Compound & Symmetry & System & Functional & Remark & Result \\
\hline
Si & - & B-Se pair (B$_\text{Si}$–Se$_\text{Si}$), charge 0, spin 1/2, about Cs symmetry, nucleus: Si with 4 Si at 2.36 Å, 5.85 Å from the atom with the most spin, mean of 4 alike & DD-PBE0 on HSE06 geometries & probably depends on the cell's size & net spin on the atom (in its Voronoi cell) 0.006 electrons \\
cubic Y$_{2}$O$_{3}$ & Ia$\bar{3}$ & Ca-Hf pair (Ca$_\text{Y}$–Hf$_\text{Y}$), charge 0, on the Y site with 6 O at 2.25 to 2.33 Å and the Y site with 6 O at 2.28 Å & r²SCAN & such values missed their lab check & initial-state O 1s binding-energy shift from the perfect crystal (one atom 1.4 Å from the defect's centre, the lower in value of 2 sorts there) 0.04 eV; initial-state O 1s binding-energy shift from the perfect crystal (one atom 1.4 Å from the defect's centre, the higher in value of 2 sorts there) 0.17 eV; initial-state O 1s binding-energy shift from the perfect crystal (one atom 2.8 Å from the defect's centre) -0.29 eV; initial-state O 1s binding-energy shift from the perfect crystal (one atom 2.9 Å from the defect's centre, the lower in value of 2 sorts there) 0.23 eV; initial-state O 1s binding-energy shift from the perfect crystal (one atom 2.9 Å from the defect's centre, the higher in value of 2 sorts there) 0.32 eV; initial-state O 1s binding-energy shift from the perfect crystal (one atom 3.1 Å from the defect's centre) -0.30 eV \\
bare (0001) surface of β-Si$_{3}$N$_{4}$ in a reconstructed form & - & one impact of a neutral 5 eV Cl atom, incident along the normal, on a line that passes 1.78 Å from N 0.8 Å below the top and 0.46 Å from Si 1.9 Å below the top, slab at 0 K & PBEsol on r²SCAN geometries & not checked against measurements; one trajectory, not a mean & lasting energy change (of the relaxed slab holding the Cl and whatever left it, at rest, over the untouched slab and the free projectile) -3.29 eV \\
gallium arsenide GaAs & - & vanadium-for-Ga substitution, charge -1, spin 3/2, about C3v symmetry, nucleus: As with 3 Ga at 2.42 Å and 1 V at 2.50 Å, 2.5 Å from the atom with the most spin & r²SCAN on HSE06 geometries & - & quadrupole coupling eQVzz/h of ⁷⁵As -116 MHz; net spin on the atom (in its Voronoi cell) -0.008 electrons \\
CaMgSi$_{2}$O$_{6}$ glass & - & one H2 molecule, at one cell's bottleneck, in a ring of 1 Ca, 2 Mg, 2 Si and 5 O atoms, centred 1.73 Å from the nearest atom of the undisturbed glass, closest contact H to O 1.81 Å & r²SCAN on r²SCAN+rVV10 geometries & not checked against measurements; a learned potential made the glass & barrier to permeation (highest point of the easiest path through the glass, relative to the free gas) 1.48 eV; barrier to diffusion (highest point of the easiest path through the glass, relative to the lowest site) 1.35 eV \\
elementary step N$_{2}$O* → NO* + N* on the Ru(0001) surface precovered by 3.1 Me-amd nm⁻² & - & 1.59 nm² cell, Me-amd: N,N'-dimethylacetamidinate & harmonic transition-state theory on r²SCAN+rVV10//rev-vdW-DF2 & the same calculation in rev-vdW-DF2 missed its lab check on clean surfaces' barriers & log10 of the forward rate constant in s⁻¹ (200 °C) 10.2; log10 of the forward rate constant in s⁻¹ (300 °C) 10.7; log10 of the forward rate constant in s⁻¹ (400 °C) 11.1; log10 of the reaction probability per collision from the gas (300 °C, if the layer doesn't block it) 0.0 \\
α-quartz SiO2(0001) with 9.7 geminal silanols per nm² & - & reaction O-H* + SiH3(NiPr2) → O-SiH3* + HNiPr2 (first ligand exchange), 1.44 nm² cell & ωB97M-V//r²SCAN+rVV10 with a CCSD(T) cluster correction & not checked against measurements & adsorption energy before reaction (negative if bound) -0.66 eV; reaction energy (from the separated reactants to the separated products) -0.64 eV; reaction energy (from the separated reactants to the adsorbed products, before desorption) -1.02 eV; desorption energy of the gaseous product 0.38 eV \\
palladium silicide Pd$_{2}$Si & P$\bar{6}$2m & Pt diffusion via vacancies, on Pd's site, paired with a vacancy of Pd & r²SCAN & - & Bader charge of Pt (at the transition state) -0.73 e; magnetic moment of Pt (at the transition state) 0 μB; relaxation volume (at the transition state) -2.1 Å³; shortest Pt-Si distance (at the transition state) 2.51 Å; shortest Pt-Pd distance (at the transition state) 2.84 Å \\
reaction SiH3CH3* → CH3* + SiH3* on Si-terminated tetragonal MoSi2(112) precovered with 3.6 (Cp) per nm² & - & 1.65 nm² cell & harmonic transition-state theory on r²SCAN+rVV10//rev-vdW-DF2 & the same calculation in rev-vdW-DF2 missed its lab check on clean surfaces' barriers; the layer rearranges into a higher form than its reference, and a lower one may exist; the barrier may be too high, as the path starts above the reactants' lowest state; the search may have missed a lower arrangement of the layer & log10 of the backward rate constant in s⁻¹ (300 °C, per site at unit coverages) -10.8 \\
gallium nitride GaN & - & P-N pair (P$_\text{N}$–N$_\text{i}$), charge +1, C1 symmetry, local vibrational mode: the 2nd highest of 6 found about its light atoms & r²SCAN & may lie within the host's longitudinal optical band & isotope shift of the harmonic wavenumber (¹⁵N in place of ¹⁴N at the defect's N) -1.7 cm-1 \\
amorphous indium gallium zinc oxide with an atomic ratio of In:Ga:Zn = 2:1:3 & - & O atom (bonded to 3 In and 2 Zn; 2.92 Å from the defect) at interstitial H (charge +1; as a hydroxyl; nearest metals In at 2.5 Å, Zn at 2.6 Å, In at 2.6 Å, Zn at 2.7 Å and Zn at 2.8 Å) & HSE06 on r²SCAN geometries & such values missed their lab check; a learned potential made the glass & quadrupole coupling C_Q of ¹⁷O -2.25 MHz \\
tantalum nitride Ta$_{2}$N & P$\bar{3}$1m & Zr-for-Ta substitution, rich limits set by the pure elements or spontaneous vacancies, ignoring other compounds & RPBE on r²SCAN geometries & not checked against measurements & solution energy (Ta-rich, Zr from bulk Zr) -0.60 eV; solution energy (N-rich, Zr from bulk Zr) -1.77 eV \\
4H-SiC(0001), with one H on each top Si atom, after replacing 3.1 H per nm² by I & - & removal of one surface atom as SiI(g), 0.98 nm² cell & r²SCAN+rVV10 & not checked against measurements; an upper bound; on the hexagonally stacked one of this polytype's two terraces & removal energy (at the easiest site found, with any ligands taken from the surface) 9.34 eV \\
HfAl$_{2}$O$_{5}$ glass & - & one Ne atom, at one cell's lowest site, centred 2.25 Å from the nearest atom of the undisturbed glass, closest contact Ne to O 2.41 Å, at rest & r²SCAN+rVV10 & a learned potential made the glass & harmonic wavenumber of the guest with the glass held still (highest mode) 270 cm-1; harmonic wavenumber of the guest with the glass held still (2nd highest mode) 200 cm-1; harmonic wavenumber of the guest with the glass held still (3rd highest mode) 130 cm-1 \\
gas-phase abstraction Ru(C6H6)(chd) + F → Ru(cyclo[CH2CHCHCHCHCH])(C6H6) + HF & - & chd: 1,3-cyclohexadiene & collision theory for hard spheres 5 Å across & not checked against measurements; no saddle was found, and the real rate may be far lower & log10 of an upper bound on the rate constant in cm³ molecule⁻¹ s⁻¹ (100 °C, high-pressure limit) -9.3; log10 of an upper bound on the rate constant in cm³ molecule⁻¹ s⁻¹ (200 °C, high-pressure limit) -9.2; log10 of an upper bound on the rate constant in cm³ molecule⁻¹ s⁻¹ (300 °C, high-pressure limit) -9.2; log10 of an upper bound on the rate constant in cm³ molecule⁻¹ s⁻¹ (400 °C, high-pressure limit) -9.2 \\
reaction Ti(CH3)2Cp2* + H* → Ti(CH3)2(Cp)* + CpH* on Si-terminated C49-TiSi2(021) (axes a < c < b) & - & - & RPBE//rev-vdW-DF2 & this method puts whole depositions too far uphill & reaction energy (each species adsorbed separately) 0.38 eV \\
PtCl2(CO)2 + GeH4 → PtH(GeH3)Cl2(CO)2 (gas phase, oxidative addition) & - & - & PW6B95-D3(BJ)//ωB97X-D3(BJ) & the same calculation in ωB97M-V missed its lab check on transition metals' reaction enthalpies & reaction enthalpy at 298 K 33.8 kJ/mol \\
amorphous oxide of In and Ga in the atomic ratio 2:1 & - & O atom (bonded to 1 In and 2 Ga; 2.72 Å from the defect) at interstitial H (charge +1; as a hydroxyl; nearest metals Ga at 2.4 Å, Ga at 2.4 Å, Ga at 2.4 Å, In at 2.8 Å and In at 2.9 Å) & r²SCAN & such values missed their lab check; a learned potential made the glass & quadrupole coupling C_Q of ¹⁷O 5.47 MHz; field-gradient asymmetry η 0.58 \\
ordered Ga$_{0.5}$Al$_{0.5}$Sb & P$\bar{4}$m2 & Pt-for-Ga substitution, an ordered alloy, in the growth that favours it most, with chemical potentials relative to the elements of -1.91 eV for Pt and -0.41 eV for Ga & r²SCAN+rVV10 with HSE06 band edges & a lower state may be missing; not checked against measurements & formation energy with Fermi level at valence band top (charge 0) 2.99 eV; formation energy with Fermi level in mid gap 2.99 eV \\
bare (110)-oriented Cu & - & band of the umbrella of CH3 bonded to Si (3 modes per cell) at the reacting site after the step SiMe3(NMe2) → SiMe3* + NMe2*, 1.1 nm² cell & GGA-PBEsol & not checked against measurements; the product may have lower forms & infrared intensity (per cell, field normal to the surface) 1.1 km/mol \\
amorphous In-Ga-Zn oxide (In:Ga:Zn = 1:4:1) & - & In atom (bonded to 5 O at 2.04 to 2.27 Å), defect-free, quenched sample 7 & HSE06 on r²SCAN geometries & such values missed their lab check, which had only other elements; a learned potential made the glass; the sign means little, as η is near 1 & quadrupole coupling C_Q of ¹¹⁵In -112 MHz \\
indium gallium zinc oxide InGaZnO$_{4}$ & P2/m & Mg-W pair (Mg$_\text{Zn}$–W$_\text{In}$), Ga and Zn ordered in rows, charge +2, spin 1/2, on the In site with 6 O at a mean 2.19 Å, about C1 symmetry, nucleus: In with 6 O at 2.13 to 2.31 Å, 3.33 Å from the atom with the most spin & DD-PBE0 on HSE06 geometries & sensitive to the k-mesh & quadrupole coupling eQVzz/h of ¹¹⁵In 155 MHz; net spin on the atom (in its Voronoi cell) 0.001 electrons \\
aqueous conversion of [Co(C6H5N3)(OH)(H2O)4]²⁺ (octahedral, singlet, ligand bound by 1 ring N, protonated at ring N) to [Co(C6H4N3)(H2O)5]²⁺ (octahedral, quintet, ligand bound by 1 ring N) & - & balanced by liquid water; ligand, in any protonation state: benzotriazole & r²SCAN-D4/SMD//B3LYP-D4 with no outer waters & not checked against measurements & standard Gibbs energy change at 25 °C 36.1 kJ/mol \\
bcc W Σ9 (221)[1$\bar{1}$0] symmetric tilt grain boundary, F diffusion & - & - & r²SCAN & this method missed its lab check & energy of the substitutional F above the most stable state of F there 0.00 eV \\